Task: estimate the hybrid DFT (HSE06) result for AlB2-type YB2.
Answer: electronic DOS in a window of about ±0.4 eV centered on the Fermi energy 0.238 states/eV per atom, Voigt–Reuss–Hill shear modulus 166.5 GPa, Hill Young's modulus E_H 377.5 GPa, second-order elastic constant C11 389.6 GPa, second-order elastic constant C12 53.35 GPa and second-order elastic constant C13 71.41 GPa

Task: estimate the OFR2 result for Sc3CuPt (P2/m) (superlattice, 1/1 stacking).
Answer: electronic DOS in a window of about ±0.4 eV centered on the Fermi energy 0.822 states/eV per atom

Q: What does PET-MAD-S 1.6+D3(BJ) (machine-learned potential) give for ordered SrMg0.5Zn0.5PF (P-4m2) (superlattice, 1/1 stacking)?
A: The Voigt–Reuss–Hill shear modulus is 38.36 GPa, the Hill Young's modulus E_H is 95.79 GPa, the largest normal-mode wavenumber at the simulation cell's Brillouin-zone center is 388.8 cm⁻¹, the Poisson's ratio (Voigt–Reuss–Hill average) is 0.249, the longitudinal wave speed c_L in a polycrystal is 5.296 km s⁻¹ and the polycrystalline transverse sound velocity is 3.063 km s⁻¹.

Q: What does PET-MAD-S 1.6 (machine-learned potential) give for ordered BaLaCuSe1.5S1.5 (Pm) (superlattice, 1/1 stacking)?
A: The Voigt–Reuss–Hill shear modulus is 24.15 GPa, the Hill Young's modulus E_H is 61.62 GPa, the largest normal-mode wavenumber at the simulation cell's Brillouin-zone center is 276.4 cm⁻¹, the Poisson's ratio (Voigt–Reuss–Hill average) is 0.276, the longitudinal wave speed c_L in a polycrystal is 3.941 km s⁻¹ and the polycrystalline transverse sound velocity is 2.193 km s⁻¹.